compound & space group & system & method & remark & result \\
\hline
Si & Fd$\bar{3}$m & titanium interstitial at the Lomer edge dislocation, Burgers vector 1/2⟨110⟩, line along ⟨110⟩, glide plane (001), core structure: 5/7 ring, one defect per 15.4 Å of line & r²SCAN & the crystal between the cell's cores is strongly sheared & d$_{NN}$(Ti) at the dislocation core, q = +1 2.48 angstrom; Löwdin atomic charge of Ti at the dislocation core (defect charge state +1) 0.64 e; m$_{Hirshfeld}$(Ti) at the dislocation core, q = +1 0.62 Bohr magnetons; distance from the dislocation core center to the most stable site, q = +1 4.4 angstrom; excess Voronoi volume, in the undecorated dislocation core, of the lowest-energy site for defect charge +1 4.6 % \\
Mo & Im-3m & Ti on Mo's site at the 1/2⟨111⟩ screw dislocation, Burgers vector 1/2⟨111⟩, line along ⟨111⟩, one defect per 8.1 Å of line & GGA-PBEsol & - & Ti nearest-neighbour distance in bulk 2.72 angstrom; Löwdin partial charge of Ti in bulk material 0.28 e \\
SiC & P63mc & Ti on Si's site at the Si core of the Frank partial of vacancy type, 4H polytype, Burgers vector 1/4[0001], line along ⟨11-20⟩, fault plane (0001), lowest core structure found, one defect per 12.3 Å of line & r²SCAN & - & nearest-neighbour distance of Ti in the bulk, charge state 0 2 angstrom; q_Löwdin(Ti), bulk, defect charge 0 1.18 e; ΔV$_{rel}$ (bulk, q = 0) 5.3 Å³ \\